Simulation summary

Q: What does DFT (LDA) give for L10 MnNi (P4/mmm)?
A: The calculated band gap is 0.00 eV.
In the lab, MnNi (L1_0, P4/mmm) shows a band gap of 0 eV (a metal, no gap).

Task: estimate the DFT (LDA) result for a silver-on-nickel substitution in MgNi2 (Fd-3m) (sublattice concentration 1/16).
Answer: density of states within about 0.4 eV of the Fermi level 0.864 states/eV per atom